Calculated properties

[ωB97X-D3(BJ)] SiF2(CH2CH3)2 + Zn(C2H5)2 → SiF(CH2CH3)3 + Zn(C2H5)F ligand-exchange transition state in the gas phase, singlet path: magnitude of ν_imag = 154 1/cm, Si–Zn bond length (additional bond between the reactants) = 2.67 angstrom, Si-Zn MBO (additional reactant–reactant bond) = 0.14, Hirshfeld partial charge summed over the first reactant's atoms = -0.17 e